Computed values

With HSE06 hybrid DFT, we obtain for tetragonal ordered Hf0.75Zr0.25O2 in #111 an average volume per atom of 11.0 A^3/atom.
With EAM (force field), we obtain for tetragonal TaPt4 in #87 an isotropic shear modulus μ (Hill approximation) of 26.68 GPa, a Hill-averaged Young's modulus of 76.85 GPa, an elastic constant C11 of 253.0 GPa, an elastic constant C12 of 196.0 GPa, an elastic constant C13 of 210.4 GPa and an elastic constant C33 of 212.2 GPa.
Calculations on tetragonal Mg2YAu2 in #139 with r2SCAN meta-GGA yield an average volume per atom of 21.3 A^3/atom.
Calculations on monoclinic Sr2Pt2InSn3 in #8 with DFT (PBEsol) yield a ΘD (elastic) of 211.6 K.
Calculations on a neutral N vacancy (site 4 of 4) in Y6ScAlN8 in P2/m (32-atom cell) with HSE06 hybrid DFT yield a calculated width of the largest electronic gap close to EF of 0.729 eV and a calculated energy of the lowest unoccupied state relative to the highest occupied state of 0.000 eV.
With DFT (PBEsol), we obtain for Cl_N (next to 2 Hf, 2 Ta and 2 Zr) in monoclinic ordered Hf0.5Zr1.5TaN3 in #8 (1-in-18 replacement) a D(E) averaged from about 0.4 eV below to about 0.4 eV above EF of 0.351 states/eV per atom.
Calculations on monoclinic ScSbO4(001) in #14 (13.2 Å thick layer) with DFT (PBEsol) yield an IP of 6.87 eV.
With SG4, we obtain for the (110) surface of Ir3Pt in P4/mmm (3.8 Å film) a work function Φ of 5.69 eV.